Calculated properties

When Ag2CsPSSe3 (Ama2) is calculated with r²SCAN, the heat of formation is -0.48 eV/atom.

When N2Sn2Sr (R-3m) is calculated with r2SCAN+rVV10, the calculated E_gap is 1.23 eV.